Compound, Space group, Case, Theory, Remark, Result
SrCaTi2O6, I-42m, (001)-plane biaxial strain: +1.6%, r2SCAN, doubtful, hole mass (harmonic mean over directions) 1.840 m_e
WMoS2Te2, P-6m2, (0001)-plane biaxial strain: -1.6%, r2SCAN+rVV10, -, "energy relative to the unstrained cell 7.354 meV/atom; mean in-plane stress, positive in tension -3.639 GPa"
SnSSe, P3m1, on the lattice of ZrSSe, PBE+D3(BJ), -, elastic constant C33 42.79 GPa; elastic constant C44 12.37 GPa
Sc5Al3N8, P-6m2, -, MACE-MPA-0 (machine-learned potential), -, bulk modulus 170 GPa
LaY, P3m1, +2.25% [1-100]/[11-20] shear strain, PBE, -, density of states within about 0.2 eV of the Fermi level 1.570 states/eV per atom; energy relative to the unstrained cell 0.963 meV/atom; shear stress 0.412 GPa
TaCr2MoCN3, P3m1, -, PBE, -, density of states at the Fermi level 0.384 states/eV per atom
LiNb2AgO6, R32, "+2% uniaxial strain along [0001], other dimensions held", PBEsol, -, theoretical band gap 1.3 eV
ZrV2H4, I41/a, "under biaxial strain of +3.6% in the (110) plane, other dimensions fixed", MACE-MPA-0 (machine-learned potential), -, "energy relative to the unstrained cell 24.41 meV/atom; mean in-plane stress, positive in tension 11.90 GPa"
Ti4S4SeTe3, Pm, with the lattice vectors of Mo4S4SeTe3, r2SCAN+D3(BJ), -, density of states within about 0.4 eV of the Fermi level 0.468 states/eV per atom
LaAlPb, I41md, -, PET-OMat-S (machine-learned potential), -, volume 28 Å³/atom
GaScN2, P3m1, -, PBE, without LO-TO splitting, highest zone-center phonon 601 cm-1
EuGaO3, C2/m, +0.8% uniaxial strain along [100], PET-OMat-S (machine-learned potential), -, "energy relative to the unstrained cell 0.306 meV/atom; uniaxial stress, positive in tension 0.834 GPa"
In3AlO6, R3, -, SevenNet-0 (machine-learned potential), without LO-TO splitting, highest zone-center phonon 597 cm-1
LiH, Fm-3m, +1% biaxial strain in the (001) plane, AM05, -, "energy relative to the unstrained cell 0.469 meV/atom; mean in-plane stress, positive in tension 0.907 GPa"
Be2SeSO2, R3m, -, AM05, -, volume 12 Å³/atom
Mn3O2F4, Pmn21, -, RPBE, -, magnetic moment 1.4 μB/atom
TiNbRu4Al2, R-3m, "under biaxial strain of +1% in the (0001) plane, other dimensions fixed", LDA, -, density of states within about 0.2 eV of the Fermi level 0.562 states/eV per atom
CdSbSe3, C2/m, -, PET-OMat-S (machine-learned potential), doubtful: it includes the strain energy of another functional's geometry, formation energy -0.2 eV/atom
tetragonal K2SnBr6, -, +2% [100] uniaxial strain, MACE-MPA-0 (machine-learned potential), -, "energy relative to the unstrained cell 0.346 meV/atom; uniaxial stress, positive in tension 0.147 GPa"
Mg4As2S, P-6m2, -, PBEsol, -, theoretical smallest direct gap 0.636 eV
YScTa2O8, P2, (001)-plane biaxial strain: +0.5%, PBEsol, doubtful, electron effective mass 1.81 m_e
CaZn2P2, P-3m1, -, MACE-MPA-0+D3(BJ) (machine-learned potential), without LO-TO splitting, highest zone-center phonon 301 cm-1
Y4Ti3SnO14, R-3m, +1.5% shear strain between [1-100] and [11-20], PET-MAD-S 1.6 (machine-learned potential), -, energy relative to the unstrained cell 0.911 meV/atom; shear stress 1.639 GPa
RuNiAl2, P4/mmm, pressure: 6 GPa, rSCAN, -, theoretical band gap 0.0 eV